formula & symmetry & case & functional & remark & ΔE_sub [eV] \\
\hline
lithium niobate-type MgO₃Ti & - & Ge incorporated on the Mg sublattice, site fraction 1/8 & DFT (r2SCAN) & - & 5.31 \\
As₂CsK₂Rb₃ & P3m1, #156 & Ba incorporated on the Cs sublattice, site fraction 1/4 & MS1 & doubtful: it includes the strain energy of another functional's geometry & -0.42 \\
Al₈As₆PSb & Pmm2, #25 & Sn incorporated on the Sb sublattice, site fraction 1/4 & PET-OMat-S (machine-learned potential) & - & 1.35 \\
Ga₂MgZn₃ & Immm, #71 & Ca incorporated on the Mg sublattice, site fraction 1/6 & DFT (r2SCAN) & - & -1.08 \\
GePd₂ & P31m, #157 & In incorporated on the Pd sublattice (11-fold site), site fraction 1/18 & rev-vdW-DF2 & doubtful: it includes the strain energy of another functional's geometry & 0.91 \\
Nb & P63/mmc & V substituting for Nb (16-fold site), 1 in 36 & DFT (r2SCAN) & - & 1.14 \\
A15 IrMo₃ & - & Pt incorporated on the Ir sublattice, site fraction 1/8 & DFT (r2SCAN) & - & 0.01 \\
CdS₂Zn & Cm, #8 & Hg incorporated on the Cd sublattice (site 1 of 2), site fraction 1/8 & DFT-LDA & doubtful: it includes the strain energy of another functional's geometry & 0.81 \\
Ir₄Nb₅Rh & P4/mmm, #123 & Pd incorporated on the Rh sublattice, site fraction 1/4 & DFT (r2SCAN) & - & 0.24 \\
AgLaPt₄ & F4̄3m, #216 & Ni incorporated on the Pt sublattice, site fraction 1/16 & r²SCAN+rVV10 & - & 0.73 \\
C₂CaCdO₆ & R3̄, #148 & Lu incorporated on the Ca sublattice, site fraction 1/4 & SCAN+rVV10 & doubtful: it includes the strain energy of another functional's geometry & 1.24 \\
Mo₇N₈Ru & P3m1, #156 & C incorporated on the N sublattice (site 4 of 4), site fraction 1/16 & r²SCAN+D3(BJ)-ATM & - & 1.12 \\
1T-Te₂Ti & P3̄m1, #164 & In incorporated on the Ti sublattice, site fraction 1/9 & OFR2 & doubtful: it includes the strain energy of another functional's geometry & 2.28 \\
monoclinic O₃Y₂ & - & Pb incorporated on the Y sublattice (site 2 of 3), site fraction 1/12 & mBEEF & doubtful: it includes the strain energy of another functional's geometry & 7.95 \\
Ti8GaC4 & C2/m & Ta substituting for Ti (site 2 of 2), 1 in 16 & DFT-LDA & doubtful: it includes the strain energy of another functional's geometry & 0.15 \\
Al₂C₄Ta₅Ti & P3m1, #156 & Mg incorporated on the Ti sublattice, site fraction 1/4 & DFT (PBEsol) & - & 2.47 \\
Ge₃Sn & I4̄2d, #122 & In incorporated on the Sn sublattice, site fraction 1/8 & hybrid DFT (HSE06) & - & 0.50 \\
cubic GaP & - & vanadium incorporated on the Ga sublattice, site fraction 1/27 & DFT (PBEsol) & - & 1.22 \\
CGaTi₂ MAX phase & - & Mo incorporated on the Ti sublattice, site fraction 1/16 & DFT (PBEsol) & - & 0.64 \\
CdIn2O4 & I41/amd & Bi substituting for Cd, 1 in 4 & DFT (PBEsol) & - & 0.89 \\
Ba2HfSe4 & P21/m & Lu substituting for Hf, 1 in 4 & hybrid DFT (HSE06) & doubtful: it includes the strain energy of another functional's geometry & 1.22 \\
GeSb₂Te₄ & R3m, #160 & In incorporated on the Sb sublattice (site 2 of 2), site fraction 1/8 & rVV10 & - & -0.36 \\
Cu₄Mg₅Rh & P4/mmm, #123 & Ag incorporated on the Mg sublattice (site 2 of 3), site fraction 1/20 & DFT (PBEsol) & - & 0.19 \\
B₂Co₃Zr & R3̄m, #166 & Hf incorporated on the Zr sublattice (site 1 of 2), site fraction 1/6 & r²SCAN+SOC & - & -0.13 \\
GaTeY₂ & C2/c, #15 & Si incorporated on the Ga sublattice, site fraction 1/10 & hybrid DFT (HSE06) & - & -0.33 \\
wurtzite SZn & - & Re incorporated on the Zn sublattice, site fraction 1/24 & SOGGA & doubtful: it includes the strain energy of another functional's geometry & 5.12 \\
Ge₃Si₂ & I4̄m2, #119 & Al incorporated on the Si sublattice (site 1 of 2), site fraction 1/20 & MACE-MPA-0 (machine-learned potential) & - & 0.15 \\
Cd5ZnS4Se2 & Pmm2 & Al substituting for Cd (next to 2 S and 2 Se), 1 in 20 & hybrid DFT (HSE06) & - & 0.29 \\
BeLa₃LuS₇ & P6₃, #173 & P incorporated on the S sublattice (site 1 of 3), site fraction 1/14 & hybrid DFT (HSE06) & doubtful: it includes the strain energy of another functional's geometry & 3.47 \\
Ba₃O₇Sr₄ & Immm, #71 & P incorporated on the O sublattice (site 4 of 4), site fraction 1/14 & DFT (r2SCAN) & - & 5.31 \\
Mg₃Pt₃Zn₂ & P6₃/mcm, #193 & Al incorporated on the Zn sublattice, site fraction 1/8 & GAM & doubtful & -0.45 \\
Co₇Ge₆Ti₄ & Im3̄m, #229 & Ga incorporated on the Co sublattice (6-fold site), site fraction 1/14 & DFT-LDA & doubtful: it includes the strain energy of another functional's geometry & 3.28 \\